First-principles data

monoclinic CaFeSiO5 (space group C2/c, no. 15) by r²SCAN+U => mean atomic spin moment of iron including its induced spin density 4 Bohr magnetons